Simulation summary

crystal  case  functional  remark  average distance from Be to its nearest neighbors [Å]  off-centre displacement of beryllium [Å]  mean nearest-neighbour distance at the substitution site in the pristine host [Å]
cubic BN (F-43m) containing 1.3×10²¹ cm⁻³ substitutional Be on B sites (1.56% site fraction)  ordered neutral dopants, r2SCAN lattice parameters of the pristine host, site symmetry -43m  r²SCAN  not checked against measurements  1.648  0.00  1.563